Calculated properties

Formula  Space group  Method  net magnetic moment μ [Bohr magnetons per atom]
YZn₂MoO₆  C2/m  DFT-r2SCAN  0.0